Calculated properties

According to PET-OMat-S+D3(BJ) (machine-learned potential), orthorhombic SiSe₂ (+3% biaxial strain in (100), no Poisson relaxation) has a lowest Γ-point phonon frequency excluding acoustic modes (imaginary reported as negative) of 21.77 cm-1.

According to PBE, LuYTa₂O₈ (space group C2, no. 5) has a lowest Γ-point phonon frequency excluding acoustic modes (imaginary reported as negative) of 99.46 cm-1.

According to AM05, zinc-blende CdTe (space group F-43m, no. 216) (+2.4% uniaxial deformation along [001]) has a lowest Γ-point phonon frequency excluding acoustic modes (imaginary reported as negative) of 135.4 cm-1.

Experimentally, unstrained MgO (NaCl type, Fm-3m) has an electronic permittivity of 2.95 (infrared reflectivity oscillator fit). According to PBEsol, wurtzite MgO (sheared by +1.12% between the [1-100] and [11-20] axes) has a lowest Γ-point phonon frequency excluding acoustic modes (imaginary reported as negative) of 190.4 cm-1 and an orientationally averaged electronic relative permittivity ε_r,∞ of 3.011.

At the PET-OMAD-S (machine-learned potential) level, W₂MoSi₆ (space group C222, no. 21) shows a lowest Γ-point phonon frequency excluding acoustic modes (imaginary reported as negative) of 145.3 cm-1.

At the PBEsol level, ordered TaSi₀.₅Ge₀.₅ (space group Pmm2, no. 25) (+1.5% uniaxial deformation along [010]) shows a lowest Γ-point phonon frequency excluding acoustic modes (imaginary reported as negative) of 125.2 cm-1.

According to PET-OMat-S (machine-learned potential), Be₃CdS₂Se₂ (space group R3m, no. 160) has a lowest Γ-point phonon frequency excluding acoustic modes (imaginary reported as negative) of 42.02 cm-1.

According to PET-OMAD-S (machine-learned potential), ScHfMo₂Ga₂ (space group Amm2, no. 38) has a lowest Γ-point phonon frequency excluding acoustic modes (imaginary reported as negative) of 69.79 cm-1.

At the EAM (force field) level, Fe2Co3Ni3 (space group P-4m2) shows a lowest Γ-point phonon frequency excluding acoustic modes (imaginary reported as negative) of 146.7 cm-1.

According to SevenNet-l3i5 (machine-learned potential), Ca3Ga (space group Fm-3m) has a lowest Γ-point phonon frequency excluding acoustic modes (imaginary reported as negative) of 23.24 cm-1.

At the vdW-DF2 level, AlCu (space group P-6m2, no. 187) shows a lowest Γ-point phonon frequency excluding acoustic modes (imaginary reported as negative) of 158.9 cm-1.

At the vdW-DF-C09 level, Ruddlesden-Popper Ba2SnO4 (space group I4/mmm) (-1.2% biaxial strain in the (001) plane) shows a lowest Γ-point phonon frequency excluding acoustic modes (imaginary reported as negative) of 98.62 cm-1.

According to PET-OMat-S (machine-learned potential), Mn₂Ir₃Ni₃ (space group P4mm, no. 99) has a lowest Γ-point phonon frequency excluding acoustic modes (imaginary reported as negative) of 110.9 cm-1.

According to PET-OMat-S (machine-learned potential), RuNi₃Ge₂Si₂ (space group Pm, no. 6) has a lowest Γ-point phonon frequency excluding acoustic modes (imaginary reported as negative) of 113.6 cm-1.

According to PBEsol, TiNbN2 (space group Pmm2) has a lowest Γ-point phonon frequency excluding acoustic modes (imaginary reported as negative) of 222.7 cm-1.

At the PET-OMAD-S (machine-learned potential) level, Cs₂CuAlI₆ (space group P4/mmm, no. 123) shows a lowest Γ-point phonon frequency excluding acoustic modes (imaginary reported as negative) of -87.84 cm-1.

At the MACE-MPA-0 (machine-learned potential) level, Fe₆PtNi (space group P-6m2, no. 187) shows a lowest Γ-point phonon frequency excluding acoustic modes (imaginary reported as negative) of 70.00 cm-1.

According to PBEsol, SnGeSi₂O₈ (space group I-4m2, no. 119) has a lowest Γ-point phonon frequency excluding acoustic modes (imaginary reported as negative) of -64.92 cm-1, an orientationally averaged electronic relative permittivity ε_r,∞ of 4.169 and a directionally averaged long-wavelength refractive index of 2.042.

At the PBE level, ordered Sc₀.₅In₀.₅N (space group R-3m, no. 166) (under biaxial strain of -1% in the (10-10) plane) shows a lowest Γ-point phonon frequency excluding acoustic modes (imaginary reported as negative) of 127.4 cm-1.

At the PBEsol level, Ba2HfZrO6 (space group P4/mmm) (-1.5% uniaxial strain along [110]) shows a lowest Γ-point phonon frequency excluding acoustic modes (imaginary reported as negative) of 76.44 cm-1, an orientationally averaged electronic relative permittivity ε_r,∞ of 4.833 and a directionally averaged long-wavelength refractive index of 2.198.

At the PBEsol level, ordered Al₀.₅Ga₀.₅As (space group P3m1, no. 156) (with the lattice vectors of AlGaP₂) shows a lowest Γ-point phonon frequency excluding acoustic modes (imaginary reported as negative) of 37.96 cm-1.

According to PBE, Al₃PAs₂ (space group Imm2, no. 44) has a lowest Γ-point phonon frequency excluding acoustic modes (imaginary reported as negative) of 95.91 cm-1 and an orientationally averaged electronic relative permittivity ε_r,∞ of 9.057.

At the r2SCAN level, MoAl (space group Cmmm, no. 65) shows a lowest Γ-point phonon frequency excluding acoustic modes (imaginary reported as negative) of 93.05 cm-1.

According to revPBE, halite (NaCl) (uniaxial [001] strain of +2%, laterally clamped) has a lowest Γ-point phonon frequency excluding acoustic modes (imaginary reported as negative) of 105.8 cm-1.

At the EAM (force field) level, CoCu (space group Cmmm, no. 65) shows a lowest Γ-point phonon frequency excluding acoustic modes (imaginary reported as negative) of -68.33 cm-1.

According to PET-OMat-S (machine-learned potential), BaTiPCl (space group R3m, no. 160) has a lowest Γ-point phonon frequency excluding acoustic modes (imaginary reported as negative) of 83.34 cm-1.

At the PET-OMAD-S+D3(BJ) (machine-learned potential) level, SbInSe2Te (space group R3m) shows a lowest Γ-point phonon frequency excluding acoustic modes (imaginary reported as negative) of 53.74 cm-1.

At the PET-OMAD-S (machine-learned potential) level, SnWS₅ (space group I4mm, no. 107) shows a lowest Γ-point phonon frequency excluding acoustic modes (imaginary reported as negative) of 35.57 cm-1.

According to PET-OMAD-S (machine-learned potential), Ta₅C₆ (space group P6₃/mcm, no. 193) has a lowest Γ-point phonon frequency excluding acoustic modes (imaginary reported as negative) of 96.18 cm-1.

At the MACE-MPA-0 (machine-learned potential) level, ordered Sn₀.₅Si₀.₅O₂ (space group P2₁, no. 4) shows a lowest Γ-point phonon frequency excluding acoustic modes (imaginary reported as negative) of 41.94 cm-1.

According to PET-OMat-S+D3(BJ) (machine-learned potential), Sc₂AlN₃ (space group R3, no. 146) has a lowest Γ-point phonon frequency excluding acoustic modes (imaginary reported as negative) of 131.4 cm-1.

At the PBEsol level, Sn (space group P6₃/mmc, no. 194) shows a lowest Γ-point phonon frequency excluding acoustic modes (imaginary reported as negative) of 26.56 cm-1.